We ran GGA-PBEsol on neutral Co_{Al} (next to 2 Al, 5 Co and 3 Cu) in Co2Cu2Al3 (Cm) (supercell size: 35 atoms, reference: pure elements) and found that its formation enthalpy is 1.0 eV.
When a neutral Ba vacancy in BaSr (P63/mmc) (36-atom cell, Ba-rich) is calculated with HSE (remark: doubtful: it includes the strain energy of another functional's geometry), the formation enthalpy is 1.0 eV.
We ran GGA-PBEsol on neutral Te_{i} in BeZnSeTe (Pmm2) (supercell size: 32 atoms, reference: pure elements) and found that its formation enthalpy is 2.7 eV.
When neutral H_{i} in Ca2Pt4GaSn3 (P-4m2) (supercell size: 30 atoms, reference: pure elements) is calculated with r²SCAN, the formation enthalpy is 0.1 eV.
We ran GGA-PBEsol on a neutral Zn vacancy (next to 8 Au and 4 Zn) in NbAu2Zn3 (P4/mmm) (24-atom cell, from the pure elements) and found that its formation enthalpy is 0.7 eV.
We ran r2SCAN+SOC on neutral Ag_{Cu} in AuAgCu2 (Pmmm) (supercell size: 32 atoms, reference: pure elements) (remark: doubtful: it includes the strain energy of another functional's geometry) and found that its formation enthalpy is 0.1 eV.
We ran rMS-RPBEl on neutral V_{In} (site 3 of 3) in In5AlAs6 (P-1) (supercell size: 36 atoms, reference: pure elements) (remark: doubtful: it includes the strain energy of another functional's geometry) and found that its formation enthalpy is 1.3 eV.
We ran OFR2 on neutral V_{Ta} in TaNi9Si2 (P4/mmm) (supercell size: 48 atoms, reference: pure elements) (remark: doubtful: it includes the strain energy of another functional's geometry) and found that its formation enthalpy is 2.5 eV.
When neutral Ir_{i} in Sr2ScIr4Ge3 (P-4m2) (supercell size: 30 atoms, reference: pure elements) is calculated with GGA-PBEsol, the formation enthalpy is 1.7 eV.
When neutral H_{i} in La5Ga2Sn (I4/mcm) (supercell size: 32 atoms, reference: pure elements) is calculated with r2SCAN+SOC (remark: doubtful: it includes the strain energy of another functional's geometry), the formation enthalpy is -0.8 eV.
We ran r2SCAN+D3(BJ) on neutral Ga_{In} (site 1 of 4) in ordered In0.5Ga0.5Se0.75Te0.25 (P3m1) (supercell size: 48 atoms, reference: pure elements) and found that its formation enthalpy is 0.0 eV.
We ran PBEsol+D3 on neutral V_{O} (site 5 of 8) in ordered Cd0.125Zn0.875O (P3m1) (supercell size: 64 atoms, reference: pure elements) (remark: doubtful: it includes the strain energy of another functional's geometry) and found that its formation enthalpy is 4.4 eV.